DFT results

HSE06 on r²SCAN geometries run on a-InGaZnO4 (cooling rate 3 K/ps), Zn atom (bonded to 4 O; 3.22 Å from the defect) at an O vacancy holding one H (charge -1; as H on metal; the missing O was bonded to 2 In and 1 Ga; nearest metals Ga at 1.5 Å, In at 1.8 Å, In at 2.3 Å, Zn at 3.1 Å and Zn at 3.2 Å) (remark: such values missed their lab check; a learned potential made the glass; it may ionize in a larger cell; metals trap two of the electrons, and in HSE06 such forms are almost never as stable as charge +1) finished: ⁶⁷Zn quadrupolar coupling constant C_Q = 43.4 MHz
transition-state theory on optB88-vdW//r²SCAN+rVV10 run on bare W(110), (cyclopentadienyl)tris(dimethylamido)hafnium adsorbed on a full inhibitor layer of 1,2,4-triazole (bound by triazole → C2H3N3*; 2.7 per nm²), less one molecule per cell,, 1.48 nm² cell (remark: not checked against measurements; with estimated vibrations) finished: Arrhenius E_a for molecular desorption at 250 °C = 2.16 eV, log10 k_des (k_des in s⁻¹) for desorption of the intact molecule at 150 °C = -1.7, log10 k_des (k_des in s⁻¹) for desorption of the intact molecule at 250 °C = 3.2, log10 k_des (k_des in s⁻¹) for desorption of the intact molecule at 350 °C = 6.5
HSE06 on r²SCAN geometries run on hexagonal GaN [P63mc], In substituting for Ga at an a-type threading edge dislocation (TED), Burgers vector 1/3⟨11-20⟩, line along [0001], glide plane (1-100), core structure: 5/7 ring, one defect per 10.4 Å of line (remark: not checked against measurements) finished: most stable charge state at the dislocation core with the Fermi level 51% of the way up the gap = 0.00 e, ground-state charge of the defect in bulk material away from the dislocation, Fermi level 51% of the gap above the valence band edge = 0.00 e
GGA-PBEsol run on hcp Ru (10-13)[1-210] symmetric tilt grain boundary containing Ta, A = 0.67 nm² per solute (remark: the same calculation in r2SCAN missed its lab check) finished: impurity segregation energy from substitutional solution in bulk ruthenium, energetically most favourable site (negative if bound) = -0.61 eV
r²SCAN+rVV10 run on CF2 on Mo(110) bearing a (2×1) half layer of O at threefold sites, 0.89 intact molecules per nm² (remark: not checked against measurements) finished: adsorption energy, negative when adsorption is favourable = -2.36 eV
HSE run on c-Si, defect pair of substitutional Ge and a Si self-interstitial (Ge_Si–Si_i), charge -1, spin 1/2, about Cs symmetry, nucleus: Si with 4 Si at 2.35 to 2.36 Å, 4.33 Å from the atom with the most spin, mean of 2 alike (remark: probably depends on the cell's size; sensitive to the k-mesh; the isotropic part lacks core polarization) finished: ²⁹Si principal hyperfine coupling constant (smallest in magnitude) = -86.5 MHz, median-magnitude eigenvalue of A(²⁹Si) = -87.1 MHz, ²⁹Si A-tensor eigenvalue of greatest magnitude = -92.7 MHz
RPBE//r²SCAN+rVV10 run on fluorinated α-Al2O3(0001), θ(F) = 15.3 nm⁻², reaction AlH2* + F* + H2(g) → AlH3* + HF(g) at a top Al atom (originally bonded to 3 O and 3 F), A = 1.37 nm² per surface cell (remark: not checked against measurements) finished: reaction energy of the ligand's uptake = 1.71 eV
ωB97M-V//ωB97X-D3(BJ) run on TaOF + O⁻ channel of DEA to gaseous TaO2F (remark: not checked against measurements; spin-contaminated) finished: thermodynamic threshold (T = 0 K) = 5.19 eV
r²SCAN run on a-Ga2O3, O atom (bonded to 3 Ga; 3.73 Å from the defect) at interstitial H (charge -1; as H on metal; nearest metals Ga at 1.6 Å, Ga at 1.9 Å, Ga at 2.8 Å, Ga at 2.9 Å and Ga at 2.9 Å) (remark: such values missed their lab check; a learned potential made the glass; usually not the lowest form at this charge) finished: C_Q(¹⁷O) = 5.42 MHz, quadrupole asymmetry parameter η = 0.13
r²SCAN run on amorphous In-Ga-Zn-O (In:Ga:Zn = 3:1:2), O atom (bonded to 3 In and 1 Zn; 3.50 Å from the defect) at interstitial H (charge -1; as H on metal; nearest metals In at 1.8 Å, Zn at 1.8 Å, In at 2.8 Å, Zn at 2.8 Å and Zn at 3.0 Å) (remark: such values missed their lab check; a learned potential made the glass; usually not the lowest form at this charge; includes a lasting rearrangement of the glass) finished: C_Q(¹⁷O) = 1.43 MHz, quadrupole asymmetry parameter η = 0.73
GGA-PBEsol run on amorphous SiO2 slab bearing 4.1 OH per square nanometer of surface, band of the rock of CH3 bonded to N (mixed with the antisymmetric N-C stretch of CH3 bonded to N; the 4th highest in wavenumber of 4 such; one mode per cell) at the reacting site after the step O-H* + O-Hf(C5H5)(NMe2)2* → (O)2Hf(C5H5)(NMe2)* + HNMe2 (earlier: HfCp(NMe2)3 binds at O-H and loses NMe2 as HNMe2), A_cell = 1.5 nm² (remark: not checked against measurements; one small patch, and a learned potential made the glass; the product may have lower forms) finished: infrared intensity I_⊥ (per cell, field perpendicular to the surface plane) = 0.0 km/mol
scalar-relativistic r²SCAN run on pair of neutral N and Xe atoms in vacuum, state: lowest found, ratio: interaction energy / unscreened nuclear repulsion energy (remark: not checked against measurements) finished: Coulomb screening function at an internuclear distance of 1.1 Å = 0.00944, Coulomb screening function at an internuclear distance of 1.2 Å = 0.00644, Coulomb screening function at an internuclear distance of 1.3 Å = 0.00436, Coulomb screening function at an internuclear distance of 1.4 Å = 0.00296, Coulomb screening function at an internuclear distance of 1.5 Å = 0.00204, Coulomb screening function at an internuclear distance of 1.6 Å = 0.00145